Compound	Space group	Case	Functional	Remark	Result
Ti6In2N	Fm-3m	(111) surface, 4.8 Å film	r²SCAN	-	mean distance to the nearest neighbour 2.238 Å; distance between the film's outermost nuclei 2.947 Å; shortest distance between two atoms 2.029 Å
TiNbSi4	C2/m	(001) surface, 21.5 Å film	r²SCAN	-	mean distance to the nearest neighbour 2.484 Å; distance between the film's outermost nuclei 19.99 Å; shortest distance between two atoms 2.338 Å
(010)-oriented MgCuInTe$_3$ surface	Cm	t$_{film}$ = 4.4 Å	HSE	-	mean distance to the nearest neighbour 2.619 Å; distance between the film's outermost nuclei 3.114 Å; shortest distance between two atoms 2.541 Å
CaTi2N3	Immm	(010) surface, 6.2 Å film	r²SCAN	-	mean distance to the nearest neighbour 2.044 Å; distance between the film's outermost nuclei 4.238 Å; shortest distance between two atoms 1.896 Å
(110)-oriented VW$_3$ surface	Fm-3m	t$_{film}$ = 6.6 Å	r²SCAN	-	mean distance to the nearest neighbour 2.660 Å; distance between the film's outermost nuclei 4.312 Å; shortest distance between two atoms 2.653 Å
(101)-oriented BaRh$_2$Ge$_2$ surface	I4/mmm	t$_{film}$ = 3.9 Å	r²SCAN	-	mean distance to the nearest neighbour 2.570 Å; distance between the film's outermost nuclei 3.199 Å; shortest distance between two atoms 2.350 Å
(110)-oriented Mg$_4$La$_5$Al surface	P4/mmm	t$_{film}$ = 10.9 Å	r²SCAN	-	mean distance to the nearest neighbour 3.304 Å; distance between the film's outermost nuclei 8.483 Å; shortest distance between two atoms 3.101 Å
ordered SnS$_{0.5}$Se$_{1.5}$	Cm	nanosheet, 1L	HSE06+D3	-	mean distance to the nearest neighbour 2.635 Å; height between the outermost atoms 3.163 Å; lattice constant a 3.772 Å; lattice constant b 6.522 Å
ErPt	Pnma	(010) surface, 4.4 Å film	GGA-PBEsol	-	mean distance to the nearest neighbour 2.762 Å; distance between the film's outermost nuclei 2.146 Å; shortest distance between two atoms 2.762 Å
(100)-oriented HgZn$_4$S$_3$Se$_2$ surface	Imm2	t$_{film}$ = 3.9 Å	HSE	-	mean distance to the nearest neighbour 2.322 Å; distance between the film's outermost nuclei 2.689 Å; shortest distance between two atoms 2.250 Å
(0001)-oriented SrHg$_3$ surface	P6$_3$/mmc	t$_{film}$ = 5.1 Å	r²SCAN	-	mean distance to the nearest neighbour 3.243 Å; distance between the film's outermost nuclei 2.826 Å; shortest distance between two atoms 3.218 Å
(100)-oriented W$_7$Ag surface	Cmmm	t$_{film}$ = 6.3 Å	r²SCAN	-	mean distance to the nearest neighbour 2.549 Å; distance between the film's outermost nuclei 5.133 Å; shortest distance between two atoms 2.473 Å
TaMo2C	-	(11-20) film, about 8 Å thick (on the ordered crystal's own axes), with Cr for the outermost Mo	GGA-PBEsol	-	mean distance to the nearest neighbour 2.180 Å; height between the outermost atoms 5.877 Å; distance from a replaced site to the nearest atom of the rest of the film 1.960 Å
MnZnF4	P21/c	(010) surface, 4.8 Å film	HSE	not the ground state	mean distance to the nearest neighbour 1.988 Å; distance between the film's outermost nuclei 4.427 Å; shortest distance between two atoms 1.943 Å
YMnAu4	-	(110) film, about 8 Å thick, with Pd for the outermost Au	GGA-PBEsol	-	mean distance to the nearest neighbour 2.716 Å; height between the outermost atoms 5.267 Å; distance from a replaced site to the nearest atom of the rest of the film 2.603 Å
Ca$_2$In$_2$Bi$_3$	-	thin film exposing the (001) face, ~10 Å thick ({0001} of the parent hexagonal lattice), outermost In replaced by Tl	GGA-PBEsol	-	mean distance to the nearest neighbour 3.167 Å; height between the outermost atoms 8.279 Å; distance from a replaced site to the nearest atom of the rest of the film 3.173 Å
(11-20)-oriented TiNbCAs surface	P-6m2	t$_{film}$ = 6.5 Å	GGA-PBEsol	-	mean distance to the nearest neighbour 2.203 Å; distance between the film's outermost nuclei 5.421 Å; shortest distance between two atoms 2.072 Å
La$_3$Y$_2$	-	thin film exposing the (10-11) face, thickness ≈ 9 Å, indexed as {733} in the underlying cubic cell, Lu substituted for the outermost Y	GGA-PBEsol	-	mean distance to the nearest neighbour 3.418 Å; height between the outermost atoms 8.124 Å; distance from a replaced site to the nearest atom of the rest of the film 3.317 Å
(101)-oriented BaPt$_4$Al$_4$ surface	I4/m	t$_{film}$ = 8.2 Å	r²SCAN	-	mean distance to the nearest neighbour 2.518 Å; distance between the film's outermost nuclei 6.859 Å; shortest distance between two atoms 2.405 Å
silicon monotelluride	Cmc2$_1$	nanosheet, 1L	HSE06+D3	-	mean distance to the nearest neighbour 2.445 Å; height between the outermost atoms 4.446 Å; lattice constant a 3.801 Å; lattice constant b 4.057 Å
YPt$_2$Ga	-	thin film exposing the (10-10) face, ~11 Å thick, indexed on the ordered crystal's axes, outermost Pt replaced by Au	GGA-PBEsol	-	mean distance to the nearest neighbour 2.680 Å; height between the outermost atoms 10.01 Å; distance from a replaced site to the nearest atom of the rest of the film 2.643 Å
(10-10)-oriented Mg$_3$Ir$_2$PtIn$_3$ surface	P-62m	t$_{film}$ = 13.2 Å	r²SCAN	-	mean distance to the nearest neighbour 2.691 Å; distance between the film's outermost nuclei 11.92 Å; shortest distance between two atoms 2.607 Å
(001)-oriented FeCo$_2$Al$_8$ surface	Immm	t$_{film}$ = 15.9 Å	GGA-PBEsol	not the ground state	mean distance to the nearest neighbour 2.434 Å; distance between the film's outermost nuclei 14.46 Å; shortest distance between two atoms 2.324 Å
(10-10)-oriented alpha2-trititanium aluminide surface	-	t$_{film}$ = 19.7 Å	r²SCAN	-	mean distance to the nearest neighbour 2.785 Å; distance between the film's outermost nuclei 18.04 Å; shortest distance between two atoms 2.717 Å
(11-20)-oriented LuBiO$_3$ surface	R3c	t$_{film}$ = 11.8 Å	HSE	-	mean distance to the nearest neighbour 2.128 Å; distance between the film's outermost nuclei 11.06 Å; shortest distance between two atoms 2.037 Å
NbS2	R-3m	sheet, 2 layers	r²SCAN+D3(BJ)	-	mean distance to the nearest neighbour 2.472 Å; height between the outermost atoms 9.091 Å; mean spacing of the layers 6.039 Å
BaRh2Si2	P21/c	(010) surface, 13.3 Å film	r²SCAN	-	mean distance to the nearest neighbour 2.497 Å; distance between the film's outermost nuclei 12.19 Å; shortest distance between two atoms 2.250 Å
(101)-oriented TlAlPo$_2$ surface	I4/mcm	t$_{film}$ = 8.1 Å	GGA-PBEsol	-	mean distance to the nearest neighbour 2.831 Å; distance between the film's outermost nuclei 6.498 Å; shortest distance between two atoms 2.570 Å
(110)-oriented Au$_3$AgCu$_2$ surface	P4/mmm	t$_{film}$ = 8.0 Å	r²SCAN	-	mean distance to the nearest neighbour 2.679 Å; distance between the film's outermost nuclei 6.263 Å; shortest distance between two atoms 2.624 Å
(100)-oriented Ag$_3$Cu surface	P4/nmm	t$_{film}$ = 7.1 Å	r²SCAN	-	mean distance to the nearest neighbour 2.682 Å; distance between the film's outermost nuclei 5.755 Å; shortest distance between two atoms 2.409 Å
(010)-oriented orthorhombic cobalt diselenide surface	-	t$_{film}$ = 8.6 Å	r²SCAN	-	mean distance to the nearest neighbour 2.317 Å; distance between the film's outermost nuclei 7.479 Å; shortest distance between two atoms 2.253 Å
(010)-oriented In$_2$AlSb$_3$ surface	Cmc2$_1$	t$_{film}$ = 9.1 Å	GGA-PBEsol	-	mean distance to the nearest neighbour 2.862 Å; distance between the film's outermost nuclei 8.391 Å; shortest distance between two atoms 2.715 Å